Simulation summary

We ran r2SCAN on the (100) face of LiSi2N3 in Imm2, #44 and found that its VBM depth below vacuum is 6.4 eV.